NiCoSi$_{4}$ (C2/m, No. 12) by DFT (PBEsol) -> volume per atom 12.6 Å³ per atom
Zn$_{3}$Hg$_{2}$S$_{2}$Se$_{3}$ (R3m, No. 160) by AM05 -> volume per atom 24.5 Å³ per atom
AgNa$_{3}$S$_{2}$ (Ibam, No. 72) by DFT (PBEsol) -> theoretical bandgap 2.22 eV
MoSe$_{2}$, two-dimensional (2D) nanosheet, -2.4% uniaxial strain in its plane, at right angles to a shortest lattice vector by DFT (PBEsol) -> lowest zone-center optical phonon frequency (negative if imaginary) 167.5 cm^-1
ZrNbSi$_{2}$O$_{8}$ (I$\bar{4}$m2, No. 119), +1.2% uniaxial strain along [001] by DFT (PBEsol) -> theoretical bandgap 0.00 eV
TaScO$_{2}$ (Pnnm, No. 58), +1% biaxial strain in the (100) plane, other dimensions held by DFT (PBEsol) -> average nearest-neighbor distance 2.253 angstrom, shortest bond length from O to its first coordination sphere 2.253 angstrom, d$_{max}$ from O to its first coordination shell 2.258 angstrom
In2PAs (Pmn21) by PBE+D3 (remark: doubtful: it includes the strain energy of another functional's geometry) -> ΔE relative to the I$\bar{4}$2d configuration 1.862 meV atom⁻¹
PbAu$_{2}$P$_{2}$ (Cmcm, No. 63) by DFT (PBE) -> lowest zone-center optical phonon frequency (negative if imaginary) 20.18 cm^-1
Cu$_{3}$BrI$_{2}$ (Cm, No. 8), Cm order by PBE+D3(BJ) (remark: doubtful: it includes the strain energy of another functional's geometry) -> ΔE relative to the Imm2 configuration 3.193 meV atom⁻¹
GeSe2, sheet by DFT (PBEsol) -> average nearest-neighbor distance 2.552 angstrom, vertical distance between the top and bottom atoms 3.022 angstrom, unit-cell edge length a 3.562 angstrom, average nearest-neighbor distance at the 6-coordinate Ge site 2.552 angstrom
Sn$_{3}$La (Pm$\bar{3}$m, No. 221), on the lattice of LaPb3 by DFT (PBE) -> average nearest-neighbor distance 3.520 angstrom, average nearest-neighbor distance at the 12-coordinate Sn site 3.520 angstrom
MnZnO2 (Pmc21) by WC -> maximum local spin moment 4.216 Bohr magnetons